When Fe3Al (D03, Fm-3m) is measured, the ordered moment is 2.14 μB (for Fe, the other Fe site, not Fe1). When Fe3Al (Fm-3m) is measured, the saturation magnetisation is 1.1 T (293 K).
Q: What does revTPSS give for Fe3Al (space group Pm-3n)?
A: The largest atomic moment is 2.27 μB, the magnetisation is 1.63 T, the size of the spin polarisation at Fermi level is 9 % and the lead of parallel spins over the best other order is 127 meV per magnetic atom.

Task: estimate the PBEsol+DMFT at 600 K result for Sr7Ru2O12 (space group R32) (double counting: following, bands: pbesol, kelvin: 600).
Answer: magnetic ions' share of the states at the poorer edge of the gap by DMFT, taken as 0 if there is no gap or a wide band sets it 49 %

Task: estimate the DFT (r2SCAN) result for tetragonal TiSc₃O₂N₂ (space group P4/mmm).
Answer: density 4.69 g/cm³, cohesive energy 6.62 eV/atom and states at Fermi level 0.303 per eV per atom

Task: estimate the DFT (r2SCAN) result for tetragonal La₃V₄Fe₃ intermetallic (space group P4/nmm).
Answer: density 6.19 g/cm³, energy above competing phases 69 meV/atom, cohesive energy 4.45 eV/atom and states at Fermi level 0.88 per eV per atom

Q: What does DFT (r2SCAN) give for orthorhombic Sr₃ZnSn₃ intermetallic (space group Imm2)?
A: The volume is 32.4 Å³/atom.

Q: What does DFT (r2SCAN) give for LaYTiO5 (space group P21/m)?
A: The density is 5.11 g/cm³, the energy above competing phases is 18 meV/atom and the cohesive energy is 7.06 eV/atom.

Q: What does DFT (r2SCAN) give for Mo2Mn4Zn4GaAl2B2 (space group Cmmm)?
A: The bulk modulus is 127 GPa.

Q: What does hybrid DFT (HSE06) give for orthorhombic BiGaO₃ (bismuth gallium oxide) (space group Pmc2₁)?
A: The calculated least direct gap is 3.92 eV.

Task: estimate the r2SCAN+rVV10 result for monoclinic KAgCuF₆ (potassium silver copper fluoride) (space group C2/c).
Answer: net magnetic moment 0.00 μB/atom

Q: What does DFT (r2SCAN) give for tetragonal V₂CrC₂ (vanadium chromium carbide) (space group I4/mmm)?
A: The calculated band gap is 0.00 eV.

Task: estimate the DFT (r2SCAN) result for tetragonal Bi₂Cd₅O₈ (bismuth cadmium oxide) (space group I4/mmm).
Answer: volume 14.5 Å³/atom

Task: estimate the r2SCAN+rVV10 result for the (0 0 1) facet of tetragonal Hg₂SnS₄ (mercury tin sulfide) (space group P-42m).
Answer: surface energy 0.34 J/m2